First-principles data

Task: estimate the DFT-r2SCAN result for Au₅AgLa₂Ca in No. 38.
Answer: computed band gap 0.00 eV

Task: estimate the DSH result for Pd₂SrS₄ in No. 11.
Answer: computed widest gap near the Fermi level 1.870 eV and computed gap between filled and empty levels 1.870 eV

Q: What does DFT-PBEsol give for the (101) surface of Mn3Co7 in P4/mmm (9.6 Å film) (remark: not the ground state; doubtful)?
A: The work function is 4.45 eV.

Q: What does DFT-PBEsol give for Pd₂P in No. 157?
A: The lattice constant a is 6.400 Å and the lattice constant c is 3.549 Å.